DFT results

r²SCAN+rVV10//rev-vdW-DF2 predicts that Ir(CH2CHCH2)3 adsorbed on Ir(211) precovered with 7.7 NH per nm² (1.82 nm² cell) (remark: the same calculation in rev-vdW-DF2 missed its lab check on clean surfaces) has an adsorption energy (negative values indicate binding) of -2.60 eV and a coverage-induced change in adsorption energy from the clean surface (positive if weaker) of 3.72 eV. HSE06//r²SCAN+rVV10 gives the reaction O(surface) + H2S(g) → S(surface) + H2O(g) on pristine anatase TiO2(001) after O-to-S substitution at 7.0 sites per nm² (1.28 nm² cell) (remark: not checked against measurements; the starting surface has a lower form) an average reaction energy from 5.5 per nm² to this coverage of 0.39 eV.